* CaAuP in P63/mmc: PET-OMAD-S (machine-learned potential) (remark: without LO-TO splitting) highest-frequency Γ mode without LO–TO splitting 262 1/cm
* ordered SiSe1.75S0.25 in P3m1: LDA polycrystalline shear modulus in the Voigt-Reuss-Hill approximation 28.53 GPa, VRH-averaged elastic modulus E 69.85 GPa, maximum phonon frequency at Γ (simulation cell) 481.1 1/cm, mixing energy relative to SiS2 and SiSe2 in the P-3m1 structure 6.771 meV atom⁻¹, Poisson's ratio (Voigt–Reuss–Hill average) 0.224
* Ca2AuGa3 in Cm, under uniaxial strain of -2.4% in the [001] direction: r²SCAN (remark: without LO-TO splitting) highest-frequency Γ mode without LO–TO splitting 224 1/cm
* half-Heusler MgPtSb: HSE06 volume 21 Å³/atom
* AuLiCuPSe4 in I-4: PBEsol+D4 electron effective mass m* 0.10 mₑ
* YAg4Al in F-43m, at the lattice parameters of YAg4In: r²SCAN mean nearest-neighbour distance 2.925 Å, mean Al-site bond distance (CN = 16) 3.281 Å
* Cu3GeN in Pm-3m: N12 formation energy 0.4 eV/atom
* Y2SbO2 in I4/mmm: SCAN+rVV10 volume 19 Å³/atom
* TaWV2C4 in P2/m: OFR2 formation energy -0.4 eV/atom
* Ga4SSe3Te2 in R3m: MS-PBEl (remark: doubtful: it includes the strain energy of another functional's geometry) formation energy -0.3 eV/atom
* LuZnGa3 in I4mm: PET-OMAD-S (machine-learned potential) (remark: without LO-TO splitting) highest-frequency Γ mode without LO–TO splitting 274 1/cm
* MgPd3Ag2 in P-3m1: PBEsol lowest zone-center optical phonon frequency (negative if imaginary) 89.66 1/cm